Computed values

1. MnTiSb2 (P-3m1), (11-20) facet, 4.0 Å film: MACE-MPA-0 (machine-learned potential) surface energy σ 0.73 J/m2
2. chalcopyrite CuGaSe2 (I-42d), (110) facet, 5.9 Å film: LDA surface energy σ 0.52 J/m2